Calculated properties

HfO2 [Pa-3], constrained to the PtO2 lattice / GGA-PBEsol / mean electron mass: 0.55 m_e